formula & space group & functional & remark & fractional change in magnetic moment per fractional change in volume & incompressibility K [GPa] \\
\hline
FeIr$_{3}$ & Cmmm & r2SCAN & - & 0.63 & 310 \\
Zr2TiNbO & P4/mmm & r2SCAN & - & 4.85 & 152 \\
PrCr$_{2}$B$_{6}$ & Immm & r2SCAN & 4f moments left out & 4.70 & 198 \\
MnFeZn$_{4}$ & P4/mmm & r2SCAN & - & 0.75 & 101 \\
CaLa & P4/nmm & r2SCAN & - & 1.62 & 20.1 \\
Hf$_{2}$V$_{3}$Mo & R-3m & r2SCAN & - & 20.5 & 154 \\
Mn$_{5}$In$_{3}$O$_{12}$ & P1 & r²SCAN+U & - & 0.19 & 165 \\
IrPd$_{8}$ & I4/mmm & r2SCAN & - & 1.70 & 193 \\
TiNbPt$_{2}$ & Cmmm & r2SCAN & - & 2.56 & 225 \\
Ti$_{2}$CoNiPt$_{2}$Zn$_{2}$ & P-4m2 & r2SCAN & - & 0.92 & 187 \\
V4MoCr5 & P4/mmm & r2SCAN & - & 4.51 & 148 \\
Ti$_{2}$CrGe$_{6}$ & C222 & r2SCAN & - & 1.93 & 107 \\
CoNi$_{3}$Pt & P2$_{1}$/m & r2SCAN & - & 0.53 & 219 \\
Mg2MnRhAs2 & Ibam & r2SCAN & - & 0.56 & 89.1 \\
V$_{6}$PtAu & Pm-3 & r2SCAN & - & 4.31 & 182 \\
V$_{2}$Ni$_{3}$Si & R-3m & r2SCAN & - & 2.00 & 198 \\
YCo3GeB & P6/mmm & r2SCAN & - & 7.37 & 182 \\
La$_{4}$BiAs$_{2}$ & Cmcm & r²SCAN+rVV10 & - & 1.83 & 57.2 \\
Ti2MnCoPt2Al2 & P-4m2 & r2SCAN & - & 1.76 & 194 \\
TiTaAu$_{4}$ & P4/mmm & r2SCAN & - & 1.34 & 162 \\
ScFeGe & I4/mmm & r2SCAN & - & 0.78 & 106 \\
NiO$_8$RuSr$_4$ & Cmmm, no. 65 & r²SCAN+U & - & 0.41 & 127 \\
Sc3Mg2Al & P4/mmm & r2SCAN & - & 0.59 & 59.1 \\
MoCoP & Pnma & r2SCAN & - & 9.89 & 264 \\